## Zn2HgMgTeSe3 in P1, #1
HSE results
avg. distance from Se to its 4 NNs: 2.562 Å

## Zn6Te5Se in I222, #23
r²SCAN results
avg. distance from Se to its 4 NNs: 2.540 Å

## HgCdMg2TeSe3 in P1, #1
r²SCAN results
avg. distance from Se to its 4 NNs: 2.634 Å

## CdHgZn6Se8 in Cm
r²SCAN results
avg. distance from Se to its 4 NNs: 2.511 Å

## Cd4Hg2SeSTe4 in C222
r²SCAN results
avg. distance from Se to its 4 NNs: 2.702 Å

## TeSeO4 in C2221, #20
GGA-PBEsol results
avg. distance from Se to its 4 NNs: 1.883 Å

## Hg6Mg2SeSTe6 in Pm, #6
r²SCAN results
avg. distance from Se to its 4 NNs: 2.712 Å
avg. distance from S to its 4 NNs: 2.612 Å

## InCuSeS in Cc, #9
r²SCAN results
avg. distance from Se to its 4 NNs: 2.528 Å
avg. distance from S to its 4 NNs: 2.397 Å

## Sc2TeSeCl2 in C2/c, #15
HSE06+D3 results
avg. distance from Se to its 4 NNs: 2.707 Å
avg. distance from Te to its 4 NNs: 2.892 Å

## Hg8Cd2SeS3Te6 in Pm, #6
r²SCAN results
avg. distance from Se to its 4 NNs: 2.727 Å
avg. distance from S to its 4 NNs: 2.640 Å

## SnSeO5 in C2/c, #15
HSE results
avg. distance from Se to its 4 NNs: 1.640 Å

## Zn2CdSTeSe in I212121, #24
HSE results
avg. distance from Se to its 4 NNs: 2.593 Å